{"formula": "amorphous InGaZnO4 of low density (5.24 g/cm³)", "case": "O atom (neighbours Ga at 1.91 Å (which has 4 O), Zn at 1.92 Å (4 O), Ga at 1.94 Å (4 O), Zn at 2.43 Å (4 O); 2.71 Å from the defect) at an O vacancy (charge +2; the missing O was bonded to 2 In and 2 Zn; nearest metals In at 2.0 Å, Zn at 2.2 Å, Zn at 2.3 Å, Ga at 3.4 Å and Ga at 3.8 Å)", "xc": "LAK with a full core hole on r²SCAN geometries", "remark": "such values missed their lab check; a learned potential made the glass; includes a lasting rearrangement of the glass", "O K-edge XAS onset shift vs. the same atom in the defect-free structure [eV]": -0.07, "O K-edge XAS centroid shift vs. the same atom in the defect-free structure [eV]": -0.15}